Simulation summary

transition-state theory on ωB97M-V//r2SCAN+rVV10 gives the reaction O-H* + Hf(NMe2)4 → O-Hf(NMe2)3* + HNMe2 (Hf(NMe2)4 = tetrakis(dimethylamido)hafnium) on hydroxylated monoclinic HfO₂(1̄11) surface with 2.3 terminal and 2.3 bridging OH groups per nm² (1.31 nm² cell, gas at 10 Pa) (remark: r2SCAN+rVV10 missed its lab check on sticking probabilities) an Arrhenius activation energy at 250 °C, relative to the adsorbed state of 0.23 eV, a log10 of the surface reaction rate constant relative to the adsorbed state, k in s⁻¹, T = 250 °C of 10.5, a base-10 logarithm of the reverse rate coefficient in s⁻¹ at 250 °C of 10.5 and a log10 of the reaction probability at 250 °C of 0.0.

transition-state theory on r2SCAN+rVV10 gives the reaction Mo(MeCp)(CO)2(NO) → Mo(MeCp)(CO)(NO)* + CO* (Mo(MeCp)(CO)2(NO) = dicarbonyl(methylcyclopentadienyl)(nitrosyl)molybdenum) on bare Pt(111) (1.07 nm² cell, gas at 10 Pa) (remark: this method missed its lab check on sticking probabilities; a lower path may exist; its electronic state is in doubt; with estimated vibrations) an Arrhenius activation energy at 250 °C, relative to the adsorbed state of 0.18 eV, a lg(A/s⁻¹) for the forward reaction of the adsorbed reactant, T = 250 °C of 13.0, a log10 of the surface reaction rate constant relative to the adsorbed state, k in s⁻¹, T = 250 °C of 11.2, a base-10 logarithm of the reverse rate coefficient in s⁻¹ at 250 °C of 0.5 and a log10 of the reaction probability at 250 °C of 0.0.